Calculated properties

| Crystal | System | Functional | Remark | Result |
|---|---|---|---|---|
| oxygen-vacancy–hydrogen complex near the interface of Al2O3-capped GaN(0001) | a-Al2O3/GaN(0001) Ga-face, interface 1, 2.7 Å into the a-Al2O3 | HSE06 | one site in one model; one charge is only metastable; includes a wider rearrangement of the stack; this method missed its lab check | +1/-1 trap level above the GaN valence band edge 3.50 eV |
| Ga-site vacancy close to the interface of SiO2 on the polar GaN faces | in GaN, 0.6 Å from interface 1 (GaN (0001), Ga face, against SiO2), 3 N + 1 O neighbours | HISS | one site in one model; a metastable level in HSE06; a nearby site is lower; a lower state of another sort isn't counted; includes a wider rearrangement of the stack; the carrier is trapped on other atoms nearby; the same calculation in HSE06 missed its lab check | 0/-1 trap level above the GaN valence band edge 3.12 eV |
| nitrogen vacancy near the Al2SiO5/GaN(0001) interface | 0.8 Å inside GaN from interface 2, Al2SiO5/GaN on the (000-1) N face | r²SCAN | one site in one model; one charge is only metastable; the same calculation in HSE06 missed its lab check | -1/-2 trap level above the GaN valence band edge 3.49 eV |
| N dangling bond (backed by two Si) with S in place of the N near the interface of Si3N4 on the polar faces of GaN | a-Si3N4/GaN(0001) Ga-face, interface 1, 2.7 Å into the a-Si3N4 | HISS | one site in one model; the same calculation in HSE06 missed its lab check | +2/0 trap level above the GaN valence band edge 1.33 eV |
| nitrogen-vacancy–oxygen complex near the interface of HfO2-capped GaN(0001) | 1.5 Å inside GaN from interface 1, HfO2/GaN on the (0001) Ga face | r²SCAN | one site in one model; one charge is only metastable; the same calculation in HSE06 missed its lab check | +1/0 trap level above the GaN valence band edge 2.69 eV |